Q: What does ωB97X-D3(BJ) give for gaseous SbH2(OSiMe3)⁺ (doublet, in loosely held pieces, cation of: dihydrido(trimethylsiloxo)antimony)?
A: The shortest Sb–H distance is 2.490 Å and the R_Sb–O is 1.847 Å.